We ran r2SCAN on triclinic Cs11Sb3O12(O2) (space group P1) (no spin) and found that its density is 4.45 g/cm³ and its cohesive energy is 3.56 eV/atom.

We ran r2SCAN on monoclinic Pd7B4 (space group C2/c) and found that its density is 9.60 g/cm³, its energy above competing phases is 44 meV/atom, its cohesive energy is 5.07 eV/atom and its states at Fermi level is 0.19 per eV per atom.

When rhombohedral Hf3InPbB2N (space group R3m) is calculated with r2SCAN, the density is 11.76 g/cm³, the cohesive energy is 6.06 eV/atom and the states at Fermi level is 0.23 per eV per atom.

When tetragonal W7Ge2 (space group I4/mmm) is calculated with r2SCAN, the density is 16.96 g/cm³, the cohesive energy is 7.01 eV/atom and the states at Fermi level is 0.336 per eV per atom.

We ran r2SCAN+rVV10 on hexagonal Li3Sr4CuAs4 (space group P6_3/mmc) and found that its density is 4.42 g/cm³, its energy above competing phases is 17 meV/atom and its cohesive energy is 3.55 eV/atom.

When tetragonal KZrBi (space group I4/mmm) is calculated with r2SCAN+rVV10, the density is 5.87 g/cm³, the energy above competing phases is 96 meV/atom, the cohesive energy is 3.55 eV/atom and the states at Fermi level is 0.44 per eV per atom.

When cubic LiZr3Zn2N (space group Fd-3m) is calculated with r2SCAN, the density is 6.26 g/cm³, the energy above competing phases is 51 meV/atom, the cohesive energy is 4.50 eV/atom and the states at Fermi level is 0.56 per eV per atom.

When orthorhombic CeNi4Si (space group Cmmm) is calculated with r2SCAN, the density is 8.25 g/cm³, the energy above competing phases is -25 meV/atom, the cohesive energy is 5.10 eV/atom and the states at Fermi level is 0.79 per eV per atom.